DFT results

## Ge DB with Ge_2O backbonding near the Al2O3/Ge(001) interface, 0.3 Å into the Ge from interface 2, the lower (001) face of Ge against Al2O3, total charge +1, reaction: Ge-H + H on an anion → bare Ge + H2
HISS results
remark: one path at one site in one model; the atom ends bonded to another, not bare; not checked against measurements
ΔE of the final state (reference: dangling bond alone at q = 0, free H2, one hole at the Ge VBM): -0.08 eV

## O3≡Ge• dangling bond near the GeO2/Ge(001) interface, 3.7 Å into the amorphous GeO2 from interface 2, total charge +1, reaction: Ge-H + H on an anion → bare Ge + H2
r2SCAN meta-GGA results
remark: one path at one site in one model; the end is hardly a minimum; not checked against measurements
ΔE of the final state (reference: dangling bond alone at q = 0, free H2, one hole at the Ge VBM): 0.53 eV